Calculated properties

Compound; Space group; Theory; Redness a* less yellowness b*
Zr2CN; P63/mmc; DFT (r2SCAN); 4.0